Simulation summary

At the RPBE ΔSCF on r²SCAN+rVV10 geometries level, a surface Cu atom (bonded to 9 Cu, and to Cl of the adsorbate; level with the adsorbate-free surface's top heavy atom) beside intact adsorbed BCl2 on clean Cu(111) surface (coverage 1.14 per nm²) (remark: its lab check passed, but had no case like this) shows a Cu 2p3/2 binding energy (referenced to the Fermi level, calibrated to one measured line) of 932.54 eV and a Cu 2p3/2 core-level shift with respect to the substrate line of -0.27 eV.